At the rev-vdW-DF2 level, the reaction Si3H8* → SiH3SiHSiH3* + H* on Si-terminated TiSi(210) (axes b < c < a) (remark: this method missed its lab check; an adsorbate has partly split; it probably has a faster way to split) shows an activation barrier relative to the adsorbed reactant of 0.51 eV.
At the r2SCAN meta-GGA level, Si-site Zr in 4H-SiC (4H polytype, charge 0, on the Si site with 4 C at 1.88 to 1.89 Å, atom: Si with 4 C at 1.88 to 1.93 Å, 4.9 Å from the defect) shows a QTAIM atomic charge of Si in the ground state of 2.72 e and a defect-induced change in the Bader charge on silicon of -0.02 e.
At the rev-vdW-DF2//r²SCAN+rVV10 level, S/Si(100)-(2×1) (atomic adsorption, each dimer precovered with one OH and one H, all OH on one side of the row) (0.85 adsorbates per nm²) (remark: not checked against measurements; a bond of the surface opens) shows an adsorption energy E_ads (negative = exothermic) of -4.58 eV.
According to optB88-vdW//rev-vdW-DF2, the H-transfer step from adsorbed CH2CC to the Ni(111) surface, CH2CC* → CHCC* + H* (remark: the same calculation in rev-vdW-DF2 missed its lab check) has an activation barrier relative to the adsorbed reactant of 1.01 eV.
At the rev-vdW-DF2 level, HN(CH3)2 on clean Ir(111) (intact molecule, surface coverage 0.98 nm^-2) shows a shortest bond length between an N atom of the adsorbate and an Ir atom of the surface of 2.20 angstrom.
At the r²SCAN on HSE06 geometries level, the vacancy–Cu complex (V_Zn–Cu_Zn) in wurtzite ZnO (space group #186) (spin-1/2 center with charge -2, near-Cs symmetry) shows a total spin population on the Cu atoms of 0.66 electrons, a total spin population on the O atoms of 0.32 electrons and a total spin population on the Zn atoms of 0.02 electrons.
At the LDA on PBEsol geometries level, antisite mixing between the sublattices of Al3Ti (space group #139) (tetragonal D022, degree of long-range order 0.89 on a scale from 0 for random to 1 for ordered) shows a N(E_F) of 0.50 states/(eV atom) and a total energy per atom referenced to the perfect lattice of 0.057 eV atom⁻¹.
At the HSE06 + Boltzmann transport with a constant mean free path level, rhombohedral P (r2SCAN-relaxed structure) (remark: the same calculation in r2SCAN missed its lab check; without dispersion, so weakly bound layers or chains may lie too far apart; the mean Hall coefficient's sign depends on the scattering that is assumed) shows an ordinary R_H at 295 K (H ∥ a, low-field limit, negative if electron-like) of -3.93 ×10⁻¹⁰ m³/C, an ordinary Hall coefficient R_0 in the low-field limit (T = 295 K, H ∥ c, negative for electrons) of -4.02 ×10⁻¹⁰ m³/C and a low-field ordinary Hall constant at 295 K, averaged over field directions (positive if hole-like) of -3.96 ×10⁻¹⁰ m³/C.
According to PBEsol on r²SCAN geometries, vanadium in place of an titanium atom in amorphous Ti42C17N41 (arithmetic mean over sites) (remark: not checked against measurements; a learned potential made the glass; sites were chosen for an easy hop of the host's atom) has a vacancy binding energy, E_b, with a neighbouring Ti vacancy (positive if attractive) of 0.08 eV, a jump barrier into an adjacent titanium vacancy of 1.80 eV and a ΔQ relative to Ti self-diffusion (ΔE_m − E_b, vacancy mechanism, E_b > 0 for attraction) of 0.35 eV.
At the TASK level, Sn substituting for Ga, with H added, near the a-Al2O3/a-InGa3Zn2O8 interface (6.3 Å into the a-InGa3Zn2O8 from interface 1) (remark: one site in one model; one charge is only metastable; the glass itself may hold the carrier; includes a wider rearrangement of the stack; its depth differs with its charge; the same calculation in HSE06 missed its lab check) shows a (+2/0) charge transition level above the VBM of amorphous InGa3Zn2O8 of 2.76 eV.
According to r²SCAN with semicore states, an O atom (bonded to 3 In and 1 Zn at 1.98 to 2.38 Å) in a-InGaZnO (In:Ga:Zn = 5:1:6) (pristine structure from quench run 2) (remark: such values missed their lab check; a learned potential made the glass) has a ¹⁷O NMR quadrupolar coupling parameter C_Q of -1.71 MHz.
At the r²SCAN+rVV10 level, a surface Mo atom (bonded to O and 10 Mo, and to O and C of the adsorbate; 1.1 Å below the adsorbate-free surface's top heavy atom; one of 2 alike) beside intact adsorbed tricarbonyl(2,3-dimethylbutadiene)ruthenium on p(2×1)-O/Mo(110) (0.5 ML, threefold hollow) (adsorbate coverage of 0.89 per nm²) (remark: at best metastable, as a reacted form is lower) shows a d_Mo-O of 2.11 angstrom, a length of the shortest molybdenum–molybdenum bond of 2.64 angstrom, a length of the longest molybdenum–molybdenum bond of 3.19 angstrom, a molybdenum–oxygen bond distance to the adsorbate of 2.21 angstrom and a molybdenum–carbon bond distance to the adsorbate of 2.25 angstrom.
According to DFT-LDA, wurtzite AlN co-doped with Zn (16.7% of cation sites) and Zr (16.7% of cation sites) ((0001)-oriented film at -1% biaxial strain, single Al32Zn8Zr8N48 special quasirandom structure) (remark: not checked against measurements) has a piezoelectrically stiffened longitudinal sound velocity along the c axis of 8.44 km s⁻¹.
At the PBE0-D3(BJ)//ωB97X-D3(BJ) level, gaseous PtI2⁺ (doublet, cation of: platinum diiodide) (remark: the ion may have a lower form) shows an electronic energy difference E(quartet) − E(doublet) of 0.20 eV.
At the LAK on r²SCAN geometries level, a Ga atom (neighbours O at 1.83, 1.83, 1.87 and 1.87 Å; nearest metal Ga at 2.94 Å; 2.49 Å from the defect) at an O vacancy holding two H (charge +1; as two H on metals; the missing O was bonded to 2 Ga and 2 Zn; nearest metals Ga at 2.2 Å, Zn at 2.4 Å, Ga at 2.4 Å, Zn at 2.6 Å and Ga at 3.6 Å) in amorphous Ga-Zn-O with Ga:Zn = 2:1 (remark: a learned potential made the glass; the isotropic part lacks core polarization; this form is never the stable one in HSE06) shows an a_iso for ⁶⁹Ga of -34.1 MHz, a ⁶⁹Ga hyperfine tensor eigenvalue closest to zero of -33.2 MHz, a principal value of A(⁶⁹Ga) with the second-largest magnitude of -34.2 MHz and a ⁶⁹Ga HFC tensor principal value of greatest magnitude of -34.9 MHz.
According to ωB97M-V//PBE0-D3(BJ), the gas-phase reaction AlCl2(hmds) → AlCl2 + hmds (hmds: bis(trimethylsilyl)amido) (remark: not checked against measurements) has a ΔH_diss(298 K) of the bond of 479.3 kJ/mol, a G(products) − G(reactants) at 298 K and 1 bar of 419 kJ/mol, a G(products) − G(reactants) at 500 K and 1 bar of 376 kJ/mol and a G(products) − G(reactants) at 700 K and 1 bar of 333 kJ/mol.